DFT results

PBEsol predicts that an α-In2Se3-type monolayer of In2Se2Te (Se-In-Te-In-Se from the bottom) (in a form that is polar, but stacked as AbBaC, on its own relaxed lattice) (remark: not checked against measurements; rough, as the gap is nearly or fully closed; the gap closes away from the polar form, so it's sensitive to the k-mesh) has a relative energy (polar phase set to zero) of 5.13 meV per 5-atom cell.
PBEsol predicts that an α-In2Se3-type monolayer of In2S2Se (S-In-Se-In-S from the bottom) (in a form that is polar, but stacked as AbBaC, on its own relaxed lattice) (remark: not checked against measurements) has a relative energy (polar phase set to zero) of 4.48 meV per 5-atom cell.
LDA predicts that an α-In2Se3-type monolayer of Al2Se2Te (Se-Al-Te-Al-Se from the bottom) (in a form with sixfold metals and the middle anion off-centre, on the polar form's lattice) (remark: not checked against measurements; the gap closes away from the polar form, so it's sensitive to the k-mesh) has a relative energy (polar phase set to zero) of -97.63 meV per 5-atom cell.
r2SCAN+rVV10 predicts that an α-In2Se3-type monolayer of In2SeTe2 (Te-In-Se-In-Te from the bottom) (second-lowest form kept from a search in a 3×1 cell, on the polar form's lattice, space group P1) (remark: not checked against measurements; only roughly relaxed, and may have returned to the polar or another known form) has a relative energy (polar phase set to zero) of 51.00 meV per 5-atom cell, a magnitude of the electrostatic potential step across it of 0.47 V and a thickness between the outermost atomic planes of 6.98 angstrom.
r2SCAN+rVV10 gives α-In2Se3-type Ga2SSe2 QL, atomic order S-Ga-Se-Ga-Se (bottom first) (reversed form, fourfold metal above, in the cell of the polar form with fourfold metal below) (remark: not checked against measurements) a relative energy (polar phase set to zero) of 31.60 meV per 5-atom cell and an electric potential of the vacuum above relative to the vacuum below of 1.586 V.
LDA gives 2D α-In2Se3-like GaInS2Se with the bottom-to-top atomic sequence S-Ga-Se-In-S (relative to the fourfold-metal-below polar form and on its lattice, a polar AbBaC stacking) (remark: not checked against measurements) a relative energy (polar phase set to zero) of 0.61 meV per 5-atom cell.
r2SCAN+rVV10 gives the Ga2Te3 analogue of monolayer α-In2Se3 (in a form with both metals fourfold, on its own relaxed lattice) (remark: not checked against measurements; the gap closes away from the polar form, so it's sensitive to the k-mesh; the polar form is unstable) a relative energy (polar phase set to zero) of -120.67 meV per 5-atom cell.
r2SCAN+rVV10 predicts that an α-In2Se3-type monolayer of AlGaSeTe2 (Te-Al-Se-Ga-Te from the bottom) (the polar form is the one with its fourfold metal below, in a form with sixfold metals and the middle anion centred (AbCaB), on the polar form's lattice) (remark: not checked against measurements; the gap closes away from the polar form, so it's sensitive to the k-mesh; the polar form is unstable) has a relative energy (polar phase set to zero) of 521.50 meV per 5-atom cell.
PBEsol gives an α-In2Se3-type monolayer of AlGaTe3 (Te-Al-Te-Ga-Te from the bottom) (the polar form is the one with its fourfold metal below, in a form with sixfold metals and the middle anion off-centre, on its own relaxed lattice) (remark: not checked against measurements; rough, as the gap is nearly or fully closed; the gap closes away from the polar form, so it's sensitive to the k-mesh; the polar form is unstable) a relative energy (polar phase set to zero) of -148.36 meV per 5-atom cell.
r2SCAN gives the Al2Te3 analogue of monolayer α-In2Se3 (in a form that is polar, but stacked as AbBaC, on the polar form's lattice) (remark: not checked against measurements) a relative energy (polar phase set to zero) of 2.33 meV per 5-atom cell.
r2SCAN+rVV10 gives α-In2Se3-type In2SSe2 QL, atomic order S-In-Se-In-Se (bottom first) (the polar form is the one with its fourfold metal below, lowest form kept from a search in a 1×1 cell, on the polar form's lattice, space group P1) (remark: not checked against measurements; only roughly relaxed, and may have returned to the polar or another known form) a relative energy (polar phase set to zero) of -25.00 meV per 5-atom cell, a magnitude of the electrostatic potential step across it of 0.14 V and a thickness between the outermost atomic planes of 6.28 angstrom.
LDA gives monolayer α-In2Se3-type GaInSe3 whose planes run Se, Ga, Se, In, Se from the bottom (AbBaC-stacked polar form on its own relaxed lattice, the reference polar form having its fourfold metal below) (remark: not checked against measurements) a relative energy (polar phase set to zero) of 9.46 meV per 5-atom cell.
r2SCAN predicts that monolayer α-In2Se3-type AlInSe3 whose planes run Se, Al, Se, In, Se from the bottom (AbCaB form (two octahedral metals, centred middle anion), relaxed in-plane lattice, vs. polar form with the bottom metal fourfold) (remark: not checked against measurements) has a relative energy (polar phase set to zero) of 302.71 meV per 5-atom cell.
PBEsol gives monolayer α-In2Se3-type GaInS3 whose planes run S, Ga, S, In, S from the bottom (ref. polar phase with the 4-coordinated metal on the bottom, AbCaB stacking with both metals 6-coordinated and the central anion centred, polar-phase lattice constant) (remark: not checked against measurements) a relative energy (polar phase set to zero) of 425.03 meV per 5-atom cell.